GaAlIn4As6 (Cm); DFT (PBEsol); density 5.306 g/cm³; mean distance to the nearest neighbour 2.517 Å; lattice constant a 7.282 Å; lattice constant b 12.60 Å; lattice constant c 7.282 Å; β of the conventional cell 109.6 °
Sn2Fe6GeSi3 (P-6m2); DFT (PBEsol); density 7.246 g/cm³; mean distance to the nearest neighbour 2.390 Å; lattice constant a 5.082 Å; lattice constant c 7.475 Å; mean distance from Ge to its 6 nearest neighbours 2.403 Å; mean distance from Sn to its 6 nearest neighbours 2.541 Å